Simulation summary

PBEsol run on ordered Mg₀.₂₅Cd₀.₅Zn₀.₂₅O in No. 6, (100)-plane biaxial strain: -0.8% finished: calculated band gap = 0.5 eV